First-principles data

| crystal | symmetry | system | functional | remark | result | experiment |
|---|---|---|---|---|---|---|
| Cs2Pb2Cl3Br3 | P-4m2 | at 4 GPa | PBE+D3 | - | mean electron effective mass 0.26 electron masses | - |
| rhombohedral NbTa₃Li₂K₂O₁₂ | R3, no. 146 | - | PBEsol | - | computed band gap 2.7 eV | - |
| trigonal CuPtCo | P3m1, no. 156 | -1.6% equibiaxial strain in (0001) | LDA | - | net magnetic moment 0.6 μB per atom | - |
| Ga5AlSb6 | Cm | - | PET-OMat-S (machine-learned potential) | - | lowest optical phonon at the zone centre (negative if imaginary) 42.35 cm⁻¹ | - |
| orthorhombic FeB | Pnma, no. 62 | non-spin-polarized | PW91 | doubtful: it includes the strain energy of another functional's geometry | energy relative to the ferromagnetic start 120.2 meV per Fe atom | - |
| BeCd2PbSe4 | Pmm2 | - | LDA | - | hole mass (harmonic mean over directions) 0.409 m_e | - |
| GaAlBi2 | R3m | - | PBE+D3 | - | volume 33 Å³ per atom | - |
| monoclinic In₅NAs₄ | Cm, no. 8 | - | PBE | - | volume 26 Å³ per atom | - |
| TlAlH4 | P4/mmm | - | PW91 | doubtful: it includes the strain energy of another functional's geometry | energy relative to the I4/mcm structure 2.20 meV/atom | - |
| tetragonal SnTiBa₂O₆ | P4/mmm, no. 123 | P = 4 GPa | PET-OMAD-S (machine-learned potential) | - | volume 13 Å³ per atom | - |
| Co2AgP2O8 | P21/c | - | r2SCAN | - | net magnetic moment 0.0 μB per atom | - |
| fluorite-type PtAl2 | Fm-3m | -2% biaxial strain in the (001) plane | PBE | - | computed band gap 0.0 eV | unstrained PtAl2 (Fm-3m): band gap 0 eV (a metal, no gap) |
| tetragonal SnGeSeTe | P4/mmm, no. 123 | - | PET-OMat-S (machine-learned potential) | - | volume 28 Å³ per atom | - |
| hexagonal ZrSiC₂ | P6₃mc, no. 186 | - | PET-OMat-S (machine-learned potential) | - | volume 14 Å³ per atom | - |
| orthorhombic SiGe | Imm2, no. 44 | - | Tersoff (force field) | - | shear modulus (Hill average) 56.11 GPa; Young's modulus (Hill average) 138.3 GPa; Poisson's ratio (Hill average) 0.233; Vickers hardness (empirical estimate) 8.472 GPa; longitudinal speed of sound in a polycrystal 6.401 km/s; transverse speed of sound in a polycrystal 3.778 km/s | - |
| Pb4SSe3 | P4/mmm | -3% uniaxial strain along [001] | PBEsol | - | lattice constant a 4.286 Å; lattice constant c 11.78 Å; density 8.428 g/cm³; mean distance to the nearest neighbour 2.927 Å; shortest distance from Pb to its first shell of neighbours 2.885 Å; longest distance from Pb to its first shell of neighbours 3.031 Å | - |
| monoclinic AlGaSc₂O₆ | Cm, no. 8 | - | LDA | without LO-TO splitting | highest zone-center phonon frequency 780 cm⁻¹ | - |
| YGa2AlN4 | Pm | +0.8% uniaxial strain along [100] | PBEsol | - | lattice constant a 5.240 Å; lattice constant b 3.299 Å; lattice constant c 5.835 Å; density 5.127 g/cm³; mean distance to the nearest neighbour 1.944 Å; shortest distance from N to its first shell of neighbours 1.840 Å | - |
| Ti4SiPd | P-6m2 | - | PET-OMat-S (machine-learned potential) | - | formation energy -0.5 eV per atom | - |
| MnZn3 | Cmmm | on the lattice of MnCu3 | PW91 | - | net magnetic moment 0.5 μB per atom | - |
| WSSe | - | atomically thin sheet, +3% in-plane uniaxial strain perpendicular to the shortest lattice vector | GFN1-xTB (tight binding) | - | lowest optical phonon at the zone centre (negative if imaginary) 95.33 cm⁻¹ | - |
| monoclinic NbLaBa₂O₆ | C2/m, no. 12 | -1.5% equibiaxial strain in (010) | PBEsol | doubtful | hole mass (harmonic mean over directions) 1.339 m_e | - |
| orthorhombic GeTiO₃ | Amm2, no. 38 | - | PBE | - | formation energy -2.2 eV per atom | - |
| monoclinic ZnSiO₃ | C2/m, no. 12 | - | rigid-ion Morse (force field) | doubtful: it relaxed to a cell whose proportions differ from the given one's by over 8%; without LO-TO splitting | highest zone-center phonon frequency 967 cm⁻¹ | - |
| quartz (SiO₂) | P3₁21, no. 152 | -1.5% equibiaxial strain in (0001) | PET-OMat-S (machine-learned potential) | - | lowest optical phonon at the zone centre (negative if imaginary) 122.5 cm⁻¹ | - |
| calcium-ferrite-type Co₂CaO₄ | - | +1% strain along the [100] axis, no transverse cell relaxation | r2SCAN | - | computed band gap 1.2 eV | - |
| trigonal Ag₃CsO₂ | P3̄m1, no. 164 | +1.6% equibiaxial strain in (0001) | PBE | - | energy relative to the unstrained cell 1.382 meV/atom; mean in-plane stress, positive in tension 0.518 GPa | - |
| MgSiS₃ | - | atomically thin sheet | r2SCAN | doubtful | work function 4.9 eV | - |
| trigonal WNbSe₃Te | P3m1, no. 156 | +1.5% equibiaxial strain in (0001) | r2SCAN+rVV10 | - | density of states within about 0.2 eV of the Fermi level 0.512 states/eV per atom; energy relative to the unstrained cell 5.967 meV/atom; mean in-plane stress, positive in tension 2.810 GPa | - |
| MoVS4 | - | sheet | PBEsol | - | work function 6.0 eV | - |
| rhombohedral CoCuOSe | R3m, no. 160 | - | PET-MAD-S 1.6 (machine-learned potential) | - | bulk modulus 122 GPa | - |
| Y3GaP4 | Pm-3m | - | PET-MAD-S 1.6 (machine-learned potential) | - | bulk modulus 82 GPa | - |